We ran r2SCAN+SOC on Ba2Rh2Zn in R-3m and found that its calculated band gap is 0.00 eV.

When GaB2P3 in P3m1 (+0.8% biaxial strain in the (0001) plane) is calculated with DFT (PBEsol) (remark: without LO-TO splitting), the highest zone-center phonon frequency is 751 cm⁻¹.

We ran HSE06 hybrid DFT on β-cristobalite SiO2 in I-42d and found that its lattice constant a is 5.031 Å, its lattice constant c is 7.332 Å, its density is 2.150 g/cm³, its mean distance to the nearest neighbour is 1.609 Å, its shortest distance from Si to its first shell of neighbours is 1.609 Å and its longest distance from Si to its first shell of neighbours is 1.609 Å. Experiment gives it a = 5.07, c = 7.17 Å (β-cristobalite). Experiment gives SiO2 (hexagonal) a density of 2650 kg/m³ (298 K).

When In4Al2PBi5 in P3m1 (on the lattice of In4Al2PSb5) is calculated with PBE0 (remark: doubtful), the calculated band gap is 0.19 eV.

When intermetallic CoPdAgIn in Pmmm (+4.5% shear strain between [001] and [010]) is calculated with HSE06 hybrid DFT (remark: without LO-TO splitting), the highest zone-center phonon frequency is 188 cm⁻¹.

We ran r2SCAN+SOC on the hafnium indium nitride Hf3InN4 in Pm-3m and found that its formation energy is -1.26 eV per atom.

We ran HSE06+D3(BJ) on Ga2Se2S3 in C2/m and found that its hole mass (harmonic mean over directions) is 0.315 m_e, its shear modulus (Hill average) is 18.92 GPa, its Young's modulus (Hill average) is 46.47 GPa, its highest zone-centre vibration of the computed cell is 373.9 cm⁻¹ and its Poisson's ratio (Hill average) is 0.228.

We ran r2SCAN meta-GGA on the lanthanum niobium sulfide LaNbS4 in I4_1/a and found that its static dielectric constant is 21.1.

When intermetallic Cu7Al in Fm-3m is calculated with HSE06 hybrid DFT (remark: without LO-TO splitting), the highest zone-center phonon frequency is 293 cm⁻¹.

When intermetallic CrWCu8 in P2/m is calculated with DFT (PBEsol), the formation energy is 0.17 eV per atom.

When intermetallic Nb2Ni in I4/mcm is calculated with PET-OMat-S (machine-learned potential), the bulk modulus is 186 GPa.

We ran DFT (PBEsol) on the yttrium iron sulfide YFe2S3 in P-3m1 (remark: not the ground state; without LO-TO splitting) and found that its highest zone-center phonon frequency is 312 cm⁻¹.

We ran PBEsol+SOC on intermetallic Ag5Co in P4/mmm and found that its density of states within about 0.4 eV of the Fermi level is 0.660 states/eV per atom, its largest spin moment on one atom is 1.715 μB and its largest orbital moment on one atom, in size is 0.138 μB.

When the yttrium scandium copper oxide YScCu2O4 in P-3m1 is calculated with MACE-MPA-0+D3(BJ) (machine-learned potential), the bulk modulus is 125 GPa.

We ran DFT (PBEsol) on intermetallic Ni5Al2 in R-3m and found that its elastic constant C33 is 389.9 GPa, its elastic constant C44 is 59.84 GPa, its Poisson's ratio (Hill average) is 0.366, its longitudinal speed of sound in a polycrystal is 6.018 km/s, its transverse speed of sound in a polycrystal is 2.767 km/s and its elastic Debye temperature is 415.9 K.

We ran DFT (PBEsol) on CuInGa4S8 in P-42m (remark: doubtful) and found that its hole mass (harmonic mean over directions) is 1.269 m_e.

We ran r2SCAN meta-GGA on HfZrCo2As2 in P-4m2 (remark: without LO-TO splitting) and found that its highest zone-center phonon frequency is 272 cm⁻¹.

We ran HSE06 hybrid DFT on Na3Fr2I2Br3 in C2/m and found that its calculated smallest direct gap is 4.552 eV.

When half-Heusler SnIrNb (-1.6% biaxial strain in the (001) plane) is calculated with HSE06 hybrid DFT, the calculated smallest direct gap is 1.673 eV.

We ran PET-OMat-S (machine-learned potential) on intermetallic MgIn2Hf3Ir6 in Immm and found that its formation energy is -0.71 eV per atom.

We ran r2SCAN meta-GGA on Mg3BeSeTeS2 in Cm (+1.6% uniaxial strain along [010], other dimensions held) and found that its calculated band gap is 3.15 eV.

We ran r2SCAN+D3(BJ) on As3S3O2 in I4/mmm and found that its lowest optical phonon at the zone centre (negative if imaginary) is -287.9 cm⁻¹.

When Al4P3Sb in Amm2 (-3.6% uniaxial strain along [100]) is calculated with r2SCAN meta-GGA, the volume is 22.1 Å³ per atom.

When intermetallic LaSc2RhZn2 in I4mm is calculated with SG4, the volume is 19.9 Å³ per atom.